Simulation summary

Calculations on a (100)-oriented Cu₄Al₃ surface in C2/m, #12 (slab thickness = 12.7 Å) with r²SCAN yield a WF of 4.44 eV.
Calculations on a (110)-oriented half-Heusler NbFeSb surface (slab thickness = 8.4 Å) with PBEsol+U (remark: doubtful) yield a WF of 4.25 eV.